Calculated properties

Na2LaTcN4 (C2)
functional: HSE06
median ħω of optical transitions: 5.352 eV

AlY3 (Pm-3m), (111) surface plane, 8.2 Å slab
functional: HSE06
calculated band gap Eg: 0.00 eV

Ti2Nb2CN3 (P4mm), neutral Nb vacancy (next to 4 C and 2 N), 32-atom cell, from the pure elements
functional: PBEsol
defect formation energy: 3.82 eV

Ca9TeSe2C9 (P-62m)
functional: AM05
remark: doubtful
CBM effective mass: 1.23 m_e

SnTiSi2O8 (Pmmm)
functional: revTPSS
remark: doubtful: the cell and its end members may not have kept one structure
excess enthalpy over a mechanical mixture of Pmmm TiSiO4 and Pmmm SnSiO4: 15.06 meV per atom

Cu5Pt2Rh (I4/mmm)
functional: r2SCAN
ΔEf: -0.08 eV/atom

Sn6Cu3AuCo2 (P312)
functional: PBEsol
min. optical phonon freq. at Γ (imag. as negative): 56.11 1/cm

AuRuNb (Cmcm), neutral Au-site vacancy, supercell size: 36 atoms
functional: HSE06
electronic DOS in a window of about ±0.4 eV centered on the Fermi energy: 0.352 states/eV per atom

Sr2LiSiO4F (P21/m), Na atom occupying a Li lattice site, 1 of 4 replaced
functional: HSE06
a-axis lattice constant: 6.609 Å
b-axis length: 5.480 Å
c-axis length: 6.950 Å
mean distance between the dopant and its 5 nearest neighbours: 2.214 Å
volumetric strain based on volume per atom: 1.938 %

CoRuSc2 (Fm-3m), (110) surface plane, 4.4 Å slab
functional: HSE06
E_vac − EF: 3.35 eV

PdSmP (P63/mmc), (11-20) surface plane, 8.3 Å slab
functional: PBEsol
net magnetic moment μ: 1.76 μ_B/atom

ErH3O3 (P63/m), (0001) surface plane, 3.5 Å slab
functional: PBEsol
remark: not the ground state
slab thickness d between the centres of the outermost atoms: 4.030 Å
smallest interatomic separation: 0.967 Å

Sc2AsPO6 (R3m)
functional: PBEsol
stiffness matrix element C33: 86.78 GPa
stiffness matrix element C44: 21.10 GPa
highest Γ-point phonon frequency of the simulation cell: 830.6 1/cm
excess enthalpy over a mechanical mixture of R3m ScAsO3 and R3m ScPO3: 4.379 meV per atom
Poisson's ratio (Hill): 0.361
polycrystalline P-wave velocity: 6.152 km s⁻¹

Ge3N4 (I41/amd)
functional: RS-DDH
calculated widest DOS gap near the Fermi level EF: 3.582 eV
calculated energy gap between occupied and unoccupied states: 3.582 eV

NiCaO3 (I4/mcm), (100) surface plane, 10.1 Å slab
functional: r2SCAN
remark: doubtful
electronic DOS in a window of about ±0.2 eV centered on the Fermi energy: 0.333 states/eV per atom

SnNi4Sr2Sb3 (P-4m2), neutral Ni-site vacancy (site 2 of 3), 30-atom supercell, referenced to the pure elements
functional: N12
remark: doubtful: it includes the strain energy of another functional's geometry
defect formation energy: 0.79 eV

Sc6As2Se3S (C2)
functional: r2SCAN+rVV10
remark: doubtful: it includes the strain energy of another functional's geometry
excess enthalpy over a mechanical mixture of Immm Sc3AsSe2 and Immm Sc3AsS2: 1.428 meV per atom

GaHf4GeC2 (P-6m2), F atom occupying a C lattice site, 1 of 8 replaced
functional: HSE06
electronic DOS in a window of about ±0.4 eV centered on the Fermi energy: 0.283 states/eV per atom

AlNi2Ti (P63/mmc), neutral Ti-site vacancy, supercell size: 32 atoms
functional: PBEsol
electronic DOS in a window of about ±0.4 eV centered on the Fermi energy: 0.733 states/eV per atom

Yb3Ag2HgGe3 (Amm2)
functional: HSE06
ΔEf: -0.45 eV/atom

Cd2OSe (Pnma), (100) surface, 9.0 Å film
functional: SevenNet-l3i5 (machine-learned potential)
surface formation energy: 0.32 J m-2

Au4Sr5Ge (P4/mmm), Ba atom occupying a Sr lattice site (site 3 of 3), 1 of 20 replaced
functional: HSE06
substitution energy: 0.04 eV

InAg2AsSe4 (Aem2)
functional: evGW0@r2SCAN
calculated band gap Eg: 1.88 eV

SnCaS2 (P4/mmm)
functional: PET-MAD-S 1.6+D3(BJ) (machine-learned potential)
bulk modulus: 60 GPa